DFT results

Formula; Symmetry; System; Functional; Calculated band gap [eV]; measured
perovskite barium stannate; -; -; HSE06 hybrid DFT; 2.61; band gap = 3.1 eV (perovskite)
Cu₃Ag (110); P4/mmm, No. 123; thickness t = 5.7 Å; HSE03; 0.00; -
NbWSSe3; Pmn21; -; HSE06+D3(BJ); 0.00; -
Au5Ag6Zn; Immm; -; HSE06 hybrid DFT; 0.00; -
Cu₄Ag (001); C2/m, No. 12; thickness t = 12.4 Å; DFT (PBEsol); 0.00; -
Ga₂AgLa₈; C2/m, No. 12; -; HSE06 hybrid DFT; 0.00; -
Fe₄Nb₃ZrP₄; Pm, No. 6; -; HSE06 hybrid DFT; 0.00; -
MgSnPb₂Te₄; P1̄, No. 2; -; sX-LDA; 0.57; -
AlZrMg; -; (10-10) film, approximately 14 Å thick, indexed in the ordered unit cell, with In on the outermost Al sites; DFT-LDA; 0.00; -
Ni₂Pt₆Nb (001); C2/m, No. 12; thickness t = 11.5 Å; HSE06 hybrid DFT; 0.00; -
Sc₅SiTe₄ (100); I4/m, No. 87; thickness t = 18.2 Å; DFT-LDA; 0.00; -
Ga4GeSb2Te; I-42m; (100) surface, 15.1 Å film; r2SCAN meta-GGA; 0.49; -
RuNbTa₂; Fm3̄m, No. 225; -; HISS+SOC; 0.00; -
Mg4Rh8AlSi3; Pm-3m; -; r2SCAN meta-GGA; 0.00; -
Cu₈Pt (001); I4/mmm, No. 139; thickness t = 3.6 Å; HSE06 hybrid DFT; 0.00; -
TiHfN (112̄0); P3m1, No. 156; thickness t = 9.3 Å; HSE06 hybrid DFT; 0.00; -
BaCa; P4/nmm; (100) surface, 9.3 Å film; HSE12s; 0.00; -
CuTiZr₂; -; (110) film, t ≈ 11 Å, outermost Cu atoms replaced with Au; r2SCAN-L; 0.00; -
Rb2OsO2F4; C2/m; -; r2SCAN meta-GGA; 1.69; -
SnSiO₄; Pc, No. 7; -; DFT (PBEsol); 2.79; -
InRhO3; Pnma; -; HSE06 hybrid DFT; 2.22; -
Cu₅Pd₇ (100); C2/m, No. 12; thickness t = 3.6 Å; HSE12s; 0.00; -
InTi₂Hf₃; -; (010) film, t_film ≈ 13 Å, surface ∥ parent {110}_tet; HSE06 hybrid DFT; 0.00; -
WTaS₄; Pmmn, No. 59; sheet, 1-layer slab; HSE06+D3(BJ); 0.00; -
Zn₂Hg₄Se₃Te₃; Cm, No. 8; -; r2SCAN meta-GGA; 0.00; -
Al₆CoGe₂ (101̄0); P6̄2m, No. 189; thickness t = 5.7 Å; r2SCAN+rVV10; 0.00; -
Y4ScSb5; -; (100) film, about 14 Å thick ({310} on the underlying cubic axes); DFT (PBEsol); 0.00; -
Ba2HfZrS6; P4mm; -; GW (G0W0@r2SCAN); 1.52; -
CaCo2P2; -; (100) film, about 8 Å thick (on the ordered crystal's own axes), with Ba for the outermost Ca; DFT (PBEsol); 0.00; -
AuAg4; I4/m; (110) surface, 9.1 Å film; HSE06 hybrid DFT; 0.00; -
cesium borohydride; -; (001) film, film thickness ~14 Å, plane indexed on the ordered lattice; PBEsol+D3(BJ); 5.30; -
cubic rubidium hexaiodopalladate (111); -; thickness t = 19.1 Å; HSEsol; 0.67; -